formula; symmetry; method; G [GPa]; Young's modulus E [GPa]
Co3Ni; P63/mmc; r2SCAN; 115; 294